Calculated properties

r²SCAN run on a-In–Ga–Zn–O with cation ratio In:Ga:Zn = 2:1:3, O atom (bonded to 2 In and 1 Zn; to 3 In and 1 Zn without the defect; 3.82 Å from the defect) at interstitial H (charge +1; as a hydroxyl; nearest metals Zn at 2.5 Å, In at 2.7 Å, In at 2.7 Å, In at 2.7 Å and Zn at 2.9 Å) (remark: such values missed their lab check; a learned potential made the glass; includes a lasting rearrangement of the glass) finished: ¹⁷O quadrupole coupling constant (C_Q) = -5.05 MHz, quadrupolar asymmetry parameter η_Q = 0.80